At the r2SCAN level, HfMnCuS4 in Imma shows an enthalpy of formation of -1.18 eV/atom. According to r2SCAN, Ca3ZrPd4 in P4/mmm has an enthalpy of formation of -0.67 eV/atom. According to r2SCAN, Al2GaSr2 in C2/m has an enthalpy of formation of -0.34 eV/atom. At the r2SCAN+rVV10 level, MgYTlBr6 in P-31c shows an enthalpy of formation of -1.71 eV/atom. According to r2SCAN, MnHfP in P-62m has an enthalpy of formation of -1.00 eV/atom. At the r2SCAN level, Pu2AgO8 in C2/m shows an enthalpy of formation of -1.82 eV/atom. According to r2SCAN, Li2PbTeO6 in R3 has an enthalpy of formation of -1.46 eV/atom. According to r2SCAN+U, V3CoO8 in P1 has an enthalpy of formation of -2.14 eV/atom.